First-principles data

1. Na₂MnCl₄ (space group Pbam, No. 55), FM spin arrangement: PBEsol+U net magnetic moment 0.71 μB/atom
2. GeSi₅ (space group C2/m, No. 12), -1.5% [001] uniaxial strain, lateral dimensions fixed: AM05 computed smallest direct gap 0.652 eV
3. AuLi (space group P6₃/mmc, No. 194): PET-OMat-S (machine-learned potential) (remark: without LO-TO splitting) highest zone-center phonon frequency 321 cm-1
4. HfPtSSe₃ (space group P3m1, No. 156), +3% shear deformation between [11-20] and [0001]: PBE+D3(BJ) mean distance to the nearest neighbour 2.548 Å, shortest distance from Se to its first shell of neighbours 2.505 Å, longest distance from Se to its first shell of neighbours 2.683 Å
5. RbF (space group Fm-3m), on the lattice of CsF: PBE bulk modulus 9 GPa; vs lab value: unstrained RbF (NaCl structure, Fm-3m): bulk modulus = 26.2 GPa (298 K, adiabatic)
6. Hf3SnO8 (space group P2/m), at 3 GPa: LAK mean electron effective mass 0.64 m_e
7. Sr2ZnP2 (space group Ibam): PBE+D3 formation energy -0.97 eV/atom
8. GeMoCSn (space group Pmm2, No. 25): LAK density of states within about 0.2 eV of the Fermi level 0.428 states/eV per atom, mean Fermi velocity 5.223 10⁵ m/s